diamond cubic Si (Fd3̄m, cubic), fluorine–boron complex (Fᵢ–B_Si), 0 charge state, slightly distorted from Cs to C1 symmetry by HSE06 at r2SCAN's lattice → ⟨d(F–Si)⟩ (defect F, 2 neighbors, 64-site cell, 1 k-point) 1.751 angstrom, ⟨d(B–Si)⟩ (defect B, 2 neighbors, 64-site cell, 1 k-point) 2.043 angstrom
cubic TaC (Fm3̄m, cubic), (111)-oriented surface, stepped cleavage, slab 15.5 Å thick, in-plane lattice vectors of 6.31 and 6.31 Å at 60° to each other, top tantalum atom of one face by r²SCAN → Bader charge 1.58 e, minimum Ta-C distance 1.977 angstrom
amorphous SiO₂ with an OH coverage of 4.1 nm⁻², etch step (*O)2SiF2 + H2O(g) → (*O)SiF2(OH) + *OH (H2O breaking the Si-O back bond), bonded neighbors of one Si in the initial state: F (1.58 Å), F (1.58 Å), O (1.59 Å), O (1.61 Å), lateral cell area 1.45 nm² by transition-state theory on ωB97M-V//r2SCAN+rVV10 with a CCSD(T) cluster correction (remark: r2SCAN+rVV10 missed its lab check on barriers; one patch of a glass that a learned potential made; one site of one small amorphous model; the reference surface relaxed to a lower form; the surface is metastable, as it has a lower form) → log10 of the reaction rate per free site (s⁻¹) from the gas at 1 Torr and 25 °C -11.9, log10 of the reaction rate per free site (s⁻¹) from the gas at 1 Torr and 250 °C -6.0, log10 of the reaction rate per free site (s⁻¹) from the gas at 1 Torr and 600 °C -2.8, lg(k/s⁻¹) at 25 °C, reactant already adsorbed -5.1, lg(k/s⁻¹) at 250 °C, reactant already adsorbed 2.5
electron-attachment-induced dissociation of gaseous NBr into Br⁻ and a neutral nitrogen atom by ωB97M-V//ωB97X-D3(BJ) (remark: not checked against measurements) → thermochemical threshold at 0 K -1.12 eV